DFT results

Ni3In (space group Pm-3m) | PET-OMat-S (machine-learned potential) | lowest zone-center optical phonon frequency (negative if imaginary): 130.4 1/cm
rock-salt GaTe (space group Fm-3m), +1.5% biaxial strain in the (001) plane | optB88-vdW | lowest zone-center optical phonon frequency (negative if imaginary): 45.16 1/cm
ordered Sn$_{0.0625}$Ge$_{0.75}$Si$_{0.1875}$ (space group P3m1), -1.5% biaxial strain in the (0001) plane | HISS | theoretical band gap: 0.5 eV
Zr$_{3}$MgN (space group Pmmm) | MACE-MPA-0 (machine-learned potential) | volume: 19 Å³/atom
Cu$_{3}$La$_{4}$Ge (space group Pmm2) | optB88-vdW | electronic density of states near the Fermi level (within about 0.4 eV): 1.052 states/eV per atom
CdSn$_{4}$Te$_{5}$ (space group I4/m) | HSE06 hybrid DFT | elastic Debye temperature θ$_{D}$: 202.6 K
Al$_{3}$BN$_{4}$ (space group P-43m), at 1.5 GPa | DFT (PBEsol) | lowest zone-center optical phonon frequency (negative if imaginary): 331.6 1/cm | average electronic part of the relative permittivity: 4.882 | directionally averaged long-wavelength refractive index: 2.209 | birefringence Δn (n$_{e}$ − n$_{o}$): 0.000
ScTiMn4 (space group F-43m) | r2SCAN meta-GGA (remark: doubtful) | enthalpy of formation: 0.0 eV per atom
Al$_{2}$SeSBr$_{2}$ (space group P-1) | DFT-LDA (remark: doubtful: it relaxed to a cell whose proportions differ from the given one's by over 8%) | electron band mass: 0.44 m_e
AuGeBi (space group P3m1) | PET-OMat-S (machine-learned potential) (remark: doubtful: it relaxed to a cell whose proportions differ from the given one's by over 8%) | bulk elastic modulus: 45 GPa
CdBeO$_{2}$ (space group I-42d) | r2SCAN meta-GGA | a-axis lattice constant: 4.648 angstrom | unit-cell edge length c: 7.668 angstrom | crystal density: 6.152 g/cc | avg. NN distance r$_{NN}$: 1.799 angstrom | shortest O–neighbor distance in the first coordination shell: 1.661 angstrom | first-shell O bond distance (max.): 1.661 angstrom
PtHfSSe$_{3}$ (space group P3m1) | HSE06+D3 | theoretical smallest valence-to-conduction band gap at the same k-point: 1.685 eV